First-principles data

With TM, we obtain for neutral interstitial scandium in ScAlGe (P4/nmm) (periodic cell with 24 atoms) a near-Fermi-level density of states (DOS, window half-width ≈ 0.4 eV) of 0.538 states/eV per atom.
With DFT (LDA), we obtain for a phosphorus substitutional on antimony in CoZnSb (F4̄3m) (site fraction 1/8) a near-Fermi-level density of states (DOS, window half-width ≈ 0.4 eV) of 0.743 states/eV per atom.
With DFT-PBEsol, we obtain for Sr₇CaNi₄ (P1) a near-Fermi-level density of states (DOS, window half-width ≈ 0.4 eV) of 0.929 states/eV per atom and an enthalpy of mixing ΔH_mix from the C2/m end members Ca₂Ni and Sr₂Ni of 3.041 meV atom⁻¹.
With DFT-r2SCAN, we obtain for neutral antisite iridium on the chromium sublattice in CrIr₃ (P6₃/mmc) (periodic cell with 24 atoms) a near-Fermi-level density of states (DOS, window half-width ≈ 0.4 eV) of 0.803 states/eV per atom, a spin polarization near EF of 34.11 %, a net spin magnetic moment per cell of 6.002 μB and a largest on-site spin moment of 2.225 μB.
With DFT-PBEsol, we obtain for BaLaSb (I4/mmm) (remark: doubtful: it relaxed to a cell whose proportions differ from the given one's by over 8%) a near-Fermi-level density of states (DOS, window half-width ≈ 0.4 eV) of 1.124 states/eV per atom, a GH of 15.51 GPa, an E_VRH of 40.51 GPa, a Poisson's ratio from the Hill-averaged bulk and shear moduli of 0.306, a polycrystalline longitudinal sound velocity of 3.033 km s⁻¹ and a transverse wave speed cT in a polycrystalline solid of 1.603 km s⁻¹.
Calculations on a neutral selenium vacancy in YScSe₂ (P3̄m1) (periodic cell with 36 atoms) with DFT-r2SCAN yield a near-Fermi-level density of states (DOS, window half-width ≈ 0.4 eV) of 0.638 states/eV per atom.
Calculations on neutral antisite ruthenium on the cobalt sublattice in MgRuCoSi (F4̄3m) (periodic cell with 32 atoms) with SOGGA yield a near-Fermi-level density of states (DOS, window half-width ≈ 0.4 eV) of 0.692 states/eV per atom.
Calculations on Ta₂Si₃Ge (Amm2) with SCAN+rVV10 yield a near-Fermi-level density of states (DOS, window half-width ≈ 0.4 eV) of 0.269 states/eV per atom.
Calculations on Ca₂TiRh₄As₃ (P4̄m2) with r²SCAN+rVV10 yield a near-Fermi-level density of states (DOS, window half-width ≈ 0.4 eV) of 0.560 states/eV per atom.
With rev-vdW-DF2, we obtain for Be substituting for Ge in Hf2Ge (I4/mcm) (1 in 8) a near-Fermi-level density of states (DOS, window half-width ≈ 0.4 eV) of 0.618 states/eV per atom.
With AM05, we obtain for a neutral platinum vacancy (14-fold site) in Pt₃NiAl₄ (P4/mmm) (periodic cell with 32 atoms) a near-Fermi-level density of states (DOS, window half-width ≈ 0.4 eV) of 0.361 states/eV per atom.
With r²SCAN+D3(BJ)+SOC, we obtain for a neutral barium vacancy in BaIr (P6₃/mmc) (periodic cell with 32 atoms) (remark: doubtful) a near-Fermi-level density of states (DOS, window half-width ≈ 0.4 eV) of 0.688 states/eV per atom.